thermally activated ALD of Ir on the (111) face of iridium by dosing bis(ethene)(cyclopentadienyl)iridium, then CH₃CH₂I and finally H₂ in each cycle (doses: 10 Pa for 2 s then 100 Pa for 10 s then 100 Pa for 10 s, with 5 s purges) was studied in a mean-field microkinetic model on rev-vdW-DF2 (worse than guessing on published processes) (remark: this model missed its lab check; the model has no sink for the precursor's carbon, so any that stays limits growth; no growth of Ir, with solid C favoured; that may be false, as this functional puts deposition too far uphill), where its net Ir GPC at 200 °C equals 0.00 atoms/nm² and its net Ir GPC at 300 °C equals 0.00 atoms/nm².
Within a mean-field microkinetic model on RPBE//rev-vdW-DF2 (worse than guessing on published processes), thermal ALD of IrSi on Si-terminated IrSi(011) (axes b < a < c) from Ir(EtCp)(cod), then SiH2Cl2 (doses: 10 Pa for 2 s then 100 Pa for 10 s, with 5 s purges, cod: 1,5-cyclooctadiene) (remark: this model missed its lab check; growth from the precursor alone may be false; the model has no sink for the precursor's carbon, so any that stays limits growth; some by-products' volatility is assumed; no growth of IrSi; that may be false, as this functional puts deposition too far uphill; not yet steady) is found to have a net Ir GPC at 300 °C of 0.00 atoms/nm², a net Si GPC at 300 °C of 0.00 atoms/nm², a net Ir GPC at 400 °C of 0.00 atoms/nm² and a net Si GPC at 400 °C of 0.00 atoms/nm².